{"formula": "HfTiCN", "sg": "R3m", "xc": "r2SCAN", "ρph(300 K) in the ab plane [uOhm cm]": 14.87, "phonon-limited resistivity along the c axis at 300 K [uOhm cm]": 14.22, "electron-phonon coupling constant λ": 0.489, "electronic mean free path ℓ at 300 K [nm]": 6.928}